Computed values

formula	space group	case	functional	result
α-Bi2SeO5	Aem2	+3% biaxial strain in the (010) plane	rVV10	elastic strain energy 8.897 meV atom⁻¹; mean in-plane normal stress in the tension-positive convention 2.728 GPa
Sr2Cu2ZrSe5	#12	-1.5% uniaxial strain along [010]	SevenNet-l3i5 (machine-learned potential)	elastic strain energy 1.373 meV atom⁻¹; uniaxial stress (tension positive) -1.222 GPa
La2Ir4GeSi3	P-4m2	-1.2% biaxial strain in the (001) plane	PET-OMat-S (machine-learned potential)	elastic strain energy 3.902 meV atom⁻¹; mean in-plane normal stress in the tension-positive convention -2.904 GPa
Ir8Ni	#139	-1% biaxial strain in the (110) plane	GFN1-xTB (tight binding)	elastic strain energy 2.237 meV atom⁻¹; mean in-plane normal stress in the tension-positive convention -2.528 GPa